First-principles data

MACE-MPA-0 (machine-learned potential) predicts that CoRh4Si2 [R-3m] has a volume of 13.7 Å³ per atom.